ordered MnSi₀.₅Ge₀.₅ (space group P2₁) / PET-OMat-S (machine-learned potential) / mixing enthalpy with respect to P213 MnSi and P213 MnGe: 40.39 meV atom⁻¹